First-principles data

| Formula | Space group | Case | Functional | Remark | Electronic DOS in a window of about ±0.4 eV centered on the Fermi energy [states/eV per atom] |
|---|---|---|---|---|---|
| tantalum niobium molybdenum phosphide (Ta3Nb2Mo2P7) | P3m1, #156 | - | r²SCAN+SOC | - | 0.325 |
| Mg2Pt5Au intermetallic | Pbam, #55 | neutral V(Mg) defect, 32-atom cell | DFT (PBEsol) | - | 0.789 |
| CoSe2 (cobalt diselenide) | Fd-3m, #227 | - | DFT (r2SCAN) | - | 0.603 |
| Sr2Zn2GeSn | P-6m2 | Si substituting for Ge, 1 in 4 | r²SCAN+D3(BJ)-ATM | - | 0.261 |
| uranium ruthenium boride (URuB4) | Cmmm, #65 | neutral V(B) defect (site 3 of 3), 24-atom cell | DFT (r2SCAN) | - | 0.831 |
| hafnium niobium vanadium carbide (HfNbV2C4) | R3m, #160 | - | r²SCAN+D3(BJ) | - | 0.385 |
| ytterbium silicide (Yb3Si5) | P31m, #157 | In(Si) defect (3-fold site), 1 in 15 | revTPSS | doubtful | 0.413 |
| zirconium cobalt silicide (ZrCoSi) | Pnma, #62 | Ge(Si) defect, 25% Ge | r²SCAN+SOC | - | 0.658 |
| α-tin | - | - | SG4 | - | 0.092 |
| Ca3Ni4Sn4 intermetallic | I-43m, #217 | - | HSEsol | - | 0.475 |
| titanium niobium silicide (Ti3Nb3Si4) | Amm2, #38 | neutral V(Ti) defect (6-fold site), 30-atom cell | r²SCAN+D3(BJ)-ATM | - | 0.508 |
| Nb2B3 | C2/c | Ta substituting for Nb (12-fold site), 1 in 20 | hybrid DFT (HSE06) | - | 0.241 |
| Nb2CP | P63/mmc, #194 | - | WC | - | 0.347 |
| HfTi3P2 | I4mm | - | DFT (PBEsol) | - | 0.600 |
| SrHgSn intermetallic | Cmc21, #36 | neutral V(Hg) defect, 24-atom cell | DFT (PBEsol) | - | 0.320 |
| scandium copper selenide (Sc2CuSe) | P21/m, #11 | - | BEEF-vdW | - | 0.766 |